Q: What does DFT-PBEsol give for Li2ReS3 in R-3c?
A: The atomic volume is 14.3 Å³ per atom.

Task: estimate the PET-OMat-S (machine-learned potential) result for CoAl4Cu3 in P3m1.
Answer: elastic stiffness coefficient c44 41.55 GPa, isotropic Poisson ratio (VRH) 0.330, longitudinal sound speed in the polycrystalline material 5.604 km/s, isotropic aggregate V_S 2.821 km/s and elastic-constant Debye temperature T_D 396.3 K

Task: estimate the HSEsol result for CsSrBi in P4/nmm (at 1 GPa).
Answer: computed bandgap energy 1.41 eV

Task: estimate the MACE-MPA-0 (machine-learned potential) result for Pt5Co2SiGe3 in P3m1 (remark: without LO-TO splitting).
Answer: highest phonon wavenumber at q = 0 (without LO–TO splitting) 270 cm^-1